Compound & Space group & Case & Theory & Remark & Result \\
\hline
BiNi₂P₂Sb & P2₁ & - & MS-PBEl & - & N(E) within ~0.4 eV of EF 0.365 states/eV per atom \\
titanium iridium germanide (Ti₃Ir₂Ge₃) & P6̄2m & point defect Ti_{Ir}[0], simulation box of 24 atoms & r2SCAN & doubtful: the average over energy may be far from the value at the Fermi level itself, and can even change the other way & N(E) within ~0.4 eV of EF 0.636 states/eV per atom \\
HfTe₈TiWZr & C2 & - & HSE06 & - & N(E) within ~0.4 eV of EF 0.398 states/eV per atom \\
barium lanthanum oxide (Ba₄LaO₅) & I4 & - & SOGGA & - & N(E) within ~0.4 eV of EF 0.212 states/eV per atom \\
Ti-Ir-Al compound Ti₆Ir₇Al₁₆ & Fm3̄m & - & optB86b-vdW & doubtful & N(E) within ~0.4 eV of EF 0.533 states/eV per atom \\
yttrium platinum palladium boride (Y₂Pt₂Pd₄B) & I4/mmm & point defect V_{B}[0], simulation box of 36 atoms & HISS & - & N(E) within ~0.4 eV of EF 0.176 states/eV per atom \\
Mn2Ni3Si & P63/mmc & - & HSE06 & - & N(E) within ~0.4 eV of EF 0.321 states/eV per atom; degree of spin polarisation around EF 4.13 %; largest on-site spin moment 4.234 Bohr magnetons \\
V-Ni-Ga compound VNi₁₄Ga & P4/mmm & - & r2SCAN & doubtful & N(E) within ~0.4 eV of EF 0.995 states/eV per atom; degree of spin polarisation around EF -64.12 %; largest on-site spin moment 0.957 Bohr magnetons \\
Ru-Ni-Al compound RuNi₂Al₃ & P3̄m1 & point defect V_{Ni}[0], simulation box of 36 atoms & optB88-vdW & - & N(E) within ~0.4 eV of EF 0.469 states/eV per atom \\
BCo₂LaP & I4mm & point defect P_{B}[0], simulation box of 25 atoms & PBEsol & - & N(E) within ~0.4 eV of EF 0.677 states/eV per atom \\
Mg-Cu compound MgCu₂ & P6₃/mmc & - & PBEsol & - & N(E) within ~0.4 eV of EF 0.389 states/eV per atom \\
indium aluminum selenide (InAlSe₂) & I4/mcm & point defect Te_{Se}, 1 out of 16 & PBEsol & - & N(E) within ~0.4 eV of EF 0.122 states/eV per atom \\
Sr-Au-Ag-Ga compound Sr₂Au₄AgGa₃ & C222 & point defect Ag_{Ga}[0] (4-fold site), simulation box of 30 atoms & r²SCAN+SOC & - & N(E) within ~0.4 eV of EF 0.382 states/eV per atom \\
cubic Laves phase lanthanum dialuminide & Fd3̄m & point defect Ga_{Al}, 1 out of 16 & PBEsol & - & N(E) within ~0.4 eV of EF 0.627 states/eV per atom \\
Ti-Ir-Co-Al compound TiIrCoAl & P4mm & point defect V_{Ir}[0], simulation box of 32 atoms & r2SCAN & - & N(E) within ~0.4 eV of EF 0.544 states/eV per atom \\
Co₂GeLa₂Si & P4mm & - & HSE06 & - & N(E) within ~0.4 eV of EF 0.520 states/eV per atom; degree of spin polarisation around EF -10.28 %; largest on-site spin moment 0.922 Bohr magnetons \\
Hf-Pt compound Hf₅Pt₃ & P6₃/mcm & point defect Hf_{Pt}[0], simulation box of 32 atoms & r2SCAN & - & N(E) within ~0.4 eV of EF 0.784 states/eV per atom \\
Nb-Cr compound Nb₅Cr & Cmmm & point defect V_{Cr}[0], simulation box of 24 atoms & r²SCAN+rVV10 & - & N(E) within ~0.4 eV of EF 1.172 states/eV per atom \\
manganese iron germanide (Mn₂FeGe₃) & Cmmm & - & r2SCAN & - & N(E) within ~0.4 eV of EF 0.436 states/eV per atom; degree of spin polarisation around EF -4.01 %; largest on-site spin moment 2.503 Bohr magnetons \\
alpha-molybdenum diboride & P6/mmm & point defect Gd_{Mo}, 1 out of 8 & PBEsol & - & N(E) within ~0.4 eV of EF 0.437 states/eV per atom; degree of spin polarisation around EF -1.48 %; total magnetization of the cell 6.272 Bohr magnetons; largest on-site spin moment 6.635 Bohr magnetons \\
V-Pd-Au compound VPd₂Au₂ & I4/mmm & point defect Vac_{Pd}[0], simulation box of 25 atoms & HSE06 & - & N(E) within ~0.4 eV of EF 0.480 states/eV per atom \\
molybdenum nickel germanide (MoNiGe) & Pnma & - & r2SCAN & - & N(E) within ~0.4 eV of EF 0.649 states/eV per atom \\
Ca-La-Bi compound CaLa₃Bi₄ & Pm3̄m & point defect Y_{La}, 1 out of 12 & PBEsol & - & N(E) within ~0.4 eV of EF 0.688 states/eV per atom \\
FeNi5B6 & Amm2 & neutral B vacancy (site 2 of 4), 36-atom cell & r2SCAN & - & N(E) within ~0.4 eV of EF 0.330 states/eV per atom; degree of spin polarisation around EF -7.95 %; total magnetization of the cell 5.113 Bohr magnetons; largest on-site spin moment 1.681 Bohr magnetons \\